compound	space group	case	functional	calculated Eg (direct) [eV]
Sn2Ge2SeTe3	Cm	-	HSE06@PBE	0.719
AlInGa6As8	I-42m	+0.5% uniaxial strain parallel to [100]	HSE06@PBE	1.420
InGaScAlO6	Cm	+1.2% biaxial strain in the (001) plane	PBE0	5.243
dolomite CaMgC2O6	-	under biaxial strain of -3.6% in the (0001) plane	GW (G0W0 from PBE)	8.878